Simulation summary

According to PBE0-D3(BJ)//ωB97X-D3(BJ), the gas-phase oxidative addition Rh(MeCp) + SiH4 → RhH(MeCp)(SiH3) (remark: the same calculation in ωB97M-V missed its lab check on transition metals' reaction enthalpies; a species has a lower isomer) has a ΔH$_{rxn}$ at 298 K of -175.2 kJ/mol.
At the PBE0-D3(BJ)//ωB97X-D3(BJ) level, the homogeneous gas-phase protolytic reaction between W(OH)3Cl3 and H2O producing W(OH)4Cl2 and HCl (remark: the same calculation in ωB97M-V missed its lab check on transition metals' reaction enthalpies) shows a ΔH$_{rxn}$ at 298 K of 0.1 kJ/mol.
According to r2SCAN-D4//ωB97X-D3(BJ), the gas-phase insertion SiF4 + SiF2 → SiF3SiF3 has a ΔH$_{rxn}$ at 298 K of -131.7 kJ/mol.
At the ωB97M-V//ωB97X-D3(BJ) level, the gas-phase protolysis SiH3N(CH3)2 + HBr → SiH3Br + HN(CH3)2 shows a ΔH$_{rxn}$ at 298 K of -36.2 kJ/mol, a ΔG of reaction at 100 °C and 1 bar of -39.4 kJ/mol, a ΔG of reaction at 200 °C and 1 bar of -40.2 kJ/mol, a ΔG of reaction at 300 °C and 1 bar of -40.8 kJ/mol and a ΔG of reaction at 400 °C and 1 bar of -41.3 kJ/mol.
According to ωB97M-V//ωB97X-D3(BJ), the protonolysis reaction Ni(NH$_2$)Cl(g) + NH$_3$(g) → Ni(NH$_2$)$_2$(g) + HCl(g) (remark: this method missed its lab check on transition metals' reaction enthalpies) has a ΔH$_{rxn}$ at 298 K of 103.8 kJ/mol, a ΔG of reaction at 100 °C and 1 bar of 108.2 kJ/mol, a ΔG of reaction at 200 °C and 1 bar of 108.8 kJ/mol, a ΔG of reaction at 300 °C and 1 bar of 109.1 kJ/mol and a ΔG of reaction at 400 °C and 1 bar of 109.1 kJ/mol.
According to ωB97M-V//ωB97X-D3(BJ), the vapor-phase conversion of HfI$_4$ and SiCl$_4$ into HfClI$_3$ and SiCl$_3$I by exchange of ligands (remark: not checked against measurements) has a ΔH$_{rxn}$ at 298 K of 3.5 kJ/mol, a ΔG of reaction at 100 °C and 1 bar of -7.8 kJ/mol, a ΔG of reaction at 200 °C and 1 bar of -10.9 kJ/mol, a ΔG of reaction at 300 °C and 1 bar of -14.0 kJ/mol and a ΔG of reaction at 400 °C and 1 bar of -17.1 kJ/mol.
According to ωB97M-V//ωB97X-D3(BJ), the homogeneous gas reaction of Ir(CH$_2$CHCH$_2$)(CO)$_2$ with N$_2$O yielding IrO(CH$_2$CHCH$_2$)(CO)$_2$ and N$_2$ by transfer of an oxygen atom (remark: this method missed its lab check on transition metals' reaction enthalpies) has a ΔH$_{rxn}$ at 298 K of -45.3 kJ/mol, a ΔG of reaction at 100 °C and 1 bar of -51.2 kJ/mol, a ΔG of reaction at 200 °C and 1 bar of -52.6 kJ/mol, a ΔG of reaction at 300 °C and 1 bar of -54.0 kJ/mol and a ΔG of reaction at 400 °C and 1 bar of -55.4 kJ/mol.
At the PW6B95-D3(BJ)//ωB97X-D3(BJ) level, the gas-phase ligand exchange TaH3Cp2 + AlCl3 → TaH2Cp2Cl + AlHCl2 (remark: not checked against measurements) shows a ΔH$_{rxn}$ at 298 K of 55.8 kJ/mol.
According to r2SCAN-D4//ωB97X-D3(BJ), the gas-phase reaction CoCp2 + Si(OH)3(Si(OH)3) → Co(Si(OH)3)Cp + Si(OH)3(cyclo[CHCHCHCHCH]) (second reactant: a molecular model of an oxygen vacancy, which is an Si-Si bond; surface modeled: silica) (remark: not checked against measurements; a ground state's spin is unsure) has a ΔH$_{rxn}$ at 298 K of 150.6 kJ/mol.
According to PBE0-D3(BJ)//ωB97X-D3(BJ), the ligand-exchange pathway from RhCl3 + In(CH3)3 to Rh(CH3)Cl2 + In(CH3)2Cl in the gas phase (remark: not checked against measurements; a ground state's spin is unsure) has a ΔH$_{rxn}$ at 298 K of -160.3 kJ/mol.
According to r2SCAN-D4//ωB97X-D3(BJ), the gas-phase silylation MoCp2Cl2 + SiH4 → Mo(SiH3)Cp2Cl + HCl (remark: not checked against measurements) has a ΔH$_{rxn}$ at 298 K of 21.7 kJ/mol.
According to CCSD(T)//ωB97X-D3(BJ), the gas-phase silylation reaction MoF$_5$ + SiHCl$_3$ → Mo(SiCl$_3$)F$_4$ + HF (remark: not checked against measurements) has a ΔH$_{rxn}$ at 298 K of 69.7 kJ/mol.
At the PBE0-D3(BJ)//ωB97X-D3(BJ) level, the gas-phase reaction MoH2Cp2 + cyclo[NHSiH2NHSiH2] → MoH(cyclo[NSiH2NHSiH2])Cp2 + H2 (second reactant: a molecular model of a silazane ring of two Si; surface modeled: silicon nitride) (remark: not checked against measurements; a structure keeps a stray imaginary mode) shows a ΔH$_{rxn}$ at 298 K of 26.5 kJ/mol.
At the CCSD(T)//ωB97X-D3(BJ) level, the addition reaction RuO$_4$ + HF → RuO$_3$(OH)F in the gas phase (remark: not checked against measurements; a species has a lower, rearranged form) shows a ΔH$_{rxn}$ at 298 K of 88.6 kJ/mol.
At the PBE0-D3(BJ)//ωB97X-D3(BJ) level, the protonolysis reaction AlHCl$_2$(g) + H$_2$(g) → AlH$_2$Cl(g) + HCl(g) shows a ΔH$_{rxn}$ at 298 K of 143.3 kJ/mol.
At the PBE0-D3(BJ)//ωB97X-D3(BJ) level, the gas-phase abstraction Ti(N(CH3)2)3Cp + OH → Ti(CH3NCH2)(N(CH3)2)2Cp + H2O (remark: the same calculation in ωB97M-V missed its lab check on transition metals' reaction enthalpies) shows a ΔH$_{rxn}$ at 298 K of -144.1 kJ/mol.
At the CCSD(T)//ωB97X-D3(BJ) level, the protonolysis reaction HfI$_4$(g) + HCOOH(g) → Hf(HCOO)I$_3$(g) + HI(g) (remark: the same calculation in ωB97M-V missed its lab check on transition metals' reaction enthalpies) shows a ΔH$_{rxn}$ at 298 K of -14.6 kJ/mol.
At the PBE0-D3(BJ)//ωB97X-D3(BJ) level, the gas-phase abstraction Ta(N(CH3)2)5 + H → Ta(CH3NCH2)(N(CH3)2)4 + H2 (remark: the same calculation in ωB97M-V missed its lab check on transition metals' reaction enthalpies) shows a ΔH$_{rxn}$ at 298 K of -65.6 kJ/mol.
At the PBE0-D3(BJ)//ωB97X-D3(BJ) level, the vapor-phase abstraction reaction of Nb(CH$_3$O)$_5$ with oxygen atoms producing Nb(CH$_3$O)$_4$(HCHO) and OH (remark: the same calculation in ωB97M-V missed its lab check on transition metals' reaction enthalpies) shows a ΔH$_{rxn}$ at 298 K of -53.0 kJ/mol.
At the ωB97M-V//ωB97X-D3(BJ) level, the gas-phase protolysis WO(OH)3Cl + H2O → WO(OH)4 + HCl (remark: this method missed its lab check on transition metals' reaction enthalpies) shows a ΔH$_{rxn}$ at 298 K of 22.3 kJ/mol, a ΔG of reaction at 100 °C and 1 bar of 23.2 kJ/mol, a ΔG of reaction at 200 °C and 1 bar of 23.2 kJ/mol, a ΔG of reaction at 300 °C and 1 bar of 23.2 kJ/mol and a ΔG of reaction at 400 °C and 1 bar of 23.0 kJ/mol.
At the ωB97M-V//ωB97X-D3(BJ) level, the gas-phase protolysis Sc(Me-amd)Cp2 + N2H4 → Sc(Me-amd)(NH2NH)Cp + CpH (Me-amd: N,N'-dimethylacetamidinate) (remark: this method missed its lab check on transition metals' reaction enthalpies) shows a ΔH$_{rxn}$ at 298 K of 62.8 kJ/mol, a ΔG of reaction at 100 °C and 1 bar of 58.1 kJ/mol, a ΔG of reaction at 200 °C and 1 bar of 56.4 kJ/mol, a ΔG of reaction at 300 °C and 1 bar of 54.7 kJ/mol and a ΔG of reaction at 400 °C and 1 bar of 52.9 kJ/mol.
According to ωB97M-V//ωB97X-D3(BJ), the gas-phase abstraction Ru(PhEt)(chd) + F → Ru(cyclo[C(CHCH3)CHCHCHCHCH])(chd) + HF (PhEt: ethylbenzene, chd: 1,3-cyclohexadiene) (remark: this method missed its lab check on transition metals' reaction enthalpies) has a ΔH$_{rxn}$ at 298 K of -182.2 kJ/mol, a ΔG of reaction at 100 °C and 1 bar of -190.9 kJ/mol, a ΔG of reaction at 200 °C and 1 bar of -193.5 kJ/mol, a ΔG of reaction at 300 °C and 1 bar of -196.3 kJ/mol and a ΔG of reaction at 400 °C and 1 bar of -199.2 kJ/mol.
At the CCSD(T)//PBE0-D3(BJ) level, the gas-phase reaction CuI → Cu + I (remark: not checked against measurements; the program warned about an electronic state) shows an enthalpy of reaction at 298 K of 273.4 kJ/mol.
According to r2SCAN-D4//ωB97X-D3(BJ), the gas-phase abstraction MoCp2Cl2 + SiCl3 → MoCp2Cl + SiCl4 (remark: the same calculation in ωB97M-V missed its lab check on transition metals' reaction enthalpies) has a ΔH$_{rxn}$ at 298 K of -152.7 kJ/mol.
According to ωB97M-V//ωB97X-D3(BJ), the gas-phase protolysis SiH2Cl2 + CH3CH2OH → SiHCl2OCH2CH3 + H2 has a ΔH$_{rxn}$ at 298 K of -111.3 kJ/mol, a ΔG of reaction at 100 °C and 1 bar of -93.6 kJ/mol, a ΔG of reaction at 200 °C and 1 bar of -88.5 kJ/mol, a ΔG of reaction at 300 °C and 1 bar of -83.6 kJ/mol and a ΔG of reaction at 400 °C and 1 bar of -78.9 kJ/mol.
At the ωB97M-V//ωB97X-D3(BJ) level, the gas-phase protolysis IrF6 + CH3CH2OH → Ir(CH3CH2O)F5 + HF (remark: this method missed its lab check on transition metals' reaction enthalpies; strong spin-orbit coupling is left out) shows a ΔH$_{rxn}$ at 298 K of -67.5 kJ/mol, a ΔG of reaction at 100 °C and 1 bar of -65.3 kJ/mol, a ΔG of reaction at 200 °C and 1 bar of -64.3 kJ/mol, a ΔG of reaction at 300 °C and 1 bar of -63.4 kJ/mol and a ΔG of reaction at 400 °C and 1 bar of -62.6 kJ/mol.
According to PW6B95-D3(BJ)//ωB97X-D3(BJ), the gas-phase abstraction Pt(MeCp)(CH3)3 + F → Pt(cyclo[C(CH2)CHCHCHCH])(CH3)3 + HF (remark: the same calculation in ωB97M-V missed its lab check on transition metals' reaction enthalpies) has a ΔH$_{rxn}$ at 298 K of -181.3 kJ/mol.
At the ωB97M-V//ωB97X-D3(BJ) level, the homogeneous gas reaction in which Ir(CH$_2$CHCH$_2$)(CO)$_3$ oxidatively adds CH$_3$CH$_2$I to afford Ir(CH$_2$CHCH$_2$)(C$_2$H$_5$)I(CO)$_3$ (remark: this method missed its lab check on transition metals' reaction enthalpies) shows a ΔH$_{rxn}$ at 298 K of -50.0 kJ/mol, a ΔG of reaction at 100 °C and 1 bar of 14.2 kJ/mol, a ΔG of reaction at 200 °C and 1 bar of 32.4 kJ/mol, a ΔG of reaction at 300 °C and 1 bar of 50.6 kJ/mol and a ΔG of reaction at 400 °C and 1 bar of 68.8 kJ/mol.
According to PBE0-D3(BJ), the gas-phase reaction CH2CCHNCH2 → CH2NCHCCH + H (remark: not checked against measurements) has an enthalpy of reaction at 298 K of 342.4 kJ/mol and a ΔS$_{rxn}$ (298 K, 1 bar) of 119 J/(mol K).
According to r2SCAN-D4//ωB97X-D3(BJ), the protonolysis reaction SiH$_3$N(CH$_3$)$_2$(g) + CH$_3$C(O)OH(g) → SiH$_3$OC(CH$_3$)(O)(g) + HN(CH$_3$)$_2$(g) has a ΔH$_{rxn}$ at 298 K of -34.7 kJ/mol.
At the PW6B95-D3(BJ)//ωB97X-D3(BJ) level, the gas-phase protolysis RuClF4 + HCl → RuCl2F3 + HF (remark: the same calculation in ωB97M-V missed its lab check on transition metals' reaction enthalpies) shows a ΔH$_{rxn}$ at 298 K of -35.1 kJ/mol.
At the r2SCAN-D4//ωB97X-D3(BJ) level, the gas-phase protolysis GeH3NH2 + NH3 → GeH2(NH2)2 + H2 shows a ΔH$_{rxn}$ at 298 K of -6.6 kJ/mol.